DFT results

AuRbCsP in Amm2, no. 38, S substitutional on P (6-fold site), 1-in-8 replacement by r2SCAN meta-GGA -> cell length a 6.424 Å, length of lattice vector b 10.61 Å, c-axis length 7.721 Å, mean distance between the dopant and its 2 nearest neighbours 2.473 Å, change in cell volume per atom -1.511 %
ordered Mg0.25Cd0.75S0.25Te0.75 in P3m1, no. 156, Se substitutional on S, 1-in-4 replacement by r2SCAN meta-GGA -> cell length a 4.499 Å, c-axis length 14.74 Å, mean distance between the dopant and its 4 nearest neighbours 2.706 Å, change in cell volume per atom 0.751 %
Sn2ZrSc3 in P-4m2, no. 115 by r2SCAN meta-GGA -> cell length a 4.262 Å, c-axis length 7.845 Å
ordered Mg0.5Zn0.5O in P4/nmm, no. 129, Al substitutional on Zn, 1-in-8 replacement by r2SCAN meta-GGA -> cell length a 3.009 Å, c-axis length 8.481 Å, mean distance between the dopant and its 6 nearest neighbours 1.963 Å, change in cell volume per atom 0.816 %
Mg3Zn2 in C2/m, Cd substituting for Zn, 1 in 12 by r2SCAN meta-GGA -> cell length a 8.975 Å, length of lattice vector b 5.551 Å, c-axis length 4.470 Å, mean distance between the dopant and its 10 nearest neighbours 2.946 Å, change in cell volume per atom 1.482 %
Sc2RuCo in P4/mmm by r2SCAN meta-GGA -> cell length a 3.154 Å, c-axis length 6.282 Å, theoretical density 6.640 g cm⁻³, average nearest-neighbour interatomic distance 2.723 Å, minimum nearest-neighbour distance 2.718 Å
BiLu3O3 in C2/m, no. 12, Te substitutional on Bi, 1-in-4 replacement by r2SCAN meta-GGA -> cell length a 12.68 Å, length of lattice vector b 3.808 Å, c-axis length 11.47 Å, mean distance between the dopant and its 21 nearest neighbours 3.534 Å, change in cell volume per atom -0.370 %
HP2-SiS2 by DFT (PBEsol) -> cell length a 7.341 Å, length of lattice vector b 7.537 Å, c-axis length 14.66 Å, angle between the a and c axes of the conventional cell 102.3 degrees
PdNiAu2Sn4 in P2/m, Ge substituting for Sn (6-fold site), 1 in 16 by r2SCAN meta-GGA -> cell length a 5.482 Å, length of lattice vector b 4.134 Å, c-axis length 7.148 Å, mean distance between the dopant and its 6 nearest neighbours 2.647 Å, change in cell volume per atom -1.056 %
Ge2As2Te5 in P-3m1, no. 164, Pt substitutional on Te (next to 3 As), 20% Pt-doped by r2SCAN+rVV10 -> cell length a 4.079 Å, c-axis length 15.58 Å, mean distance between the dopant and its 3 nearest neighbours 2.605 Å, change in cell volume per atom -9.065 %
Ir2Ru in Immm, no. 71 by r2SCAN meta-GGA -> cell length a 2.700 Å, length of lattice vector b 3.825 Å, c-axis length 8.111 Å, theoretical density 19.25 g cm⁻³, average nearest-neighbour interatomic distance 2.686 Å, average nearest-neighbor distance around Ir (CN = 12) 2.704 Å
β-PbO2 in P42/mnm, no. 136, Ga substitutional on Pb, 1-in-8 replacement by r2SCAN meta-GGA -> cell length a 4.950 Å, c-axis length 3.358 Å, mean distance between the dopant and its 6 nearest neighbours 2.021 Å, change in cell volume per atom -3.311 %
InAu2SbBi2, (11-20) film, about 9 Å thick (on the ordered crystal's own axes) by DFT (PBEsol) -> cell length a 8.174 Å, length of lattice vector b 8.646 Å, average nearest-neighbour interatomic distance 2.815 Å, vertical distance between the top and bottom atoms 7.303 Å
NaRbS in P4/nmm, no. 129, Pt substitutional on Na, 1-in-8 replacement by r2SCAN meta-GGA -> cell length a 4.704 Å, c-axis length 7.702 Å, mean distance between the dopant and its 4 nearest neighbours 2.630 Å, change in cell volume per atom 2.420 %
Na2SO3 in P-3, no. 147 by r2SCAN meta-GGA -> cell length a 5.450 Å, c-axis length 6.053 Å; vs measured: a = 5.441, c = 6.133 Å
Bi2Sr2O2Te3 in C2/m, no. 12 by r2SCAN meta-GGA -> cell length a 14.43 Å, length of lattice vector b 4.298 Å, c-axis length 9.745 Å